1. Fe2Ge2La [I4/mmm]: r2SCAN average volume per atom 18.3 Å3/atom
2. Br2CoH2 [C2/m]: r²SCAN+U+rVV10 average volume per atom 20.6 Å3/atom
3. Co3Ga8Pd2 [Cmmm]: r2SCAN mean Bader atomic volume of cobalt 12.9 Å^3, mean Bader atomic volume of palladium 19.6 Å^3, mean Bader atomic volume of gallium 14.3 Å^3
4. Ni2PdAl2 [P4/mbm]: r2SCAN R at λ = 450 nm 51 %, R at λ = 550 nm 50 %, R at λ = 633 nm 56 %, R at λ = 650 nm 58 %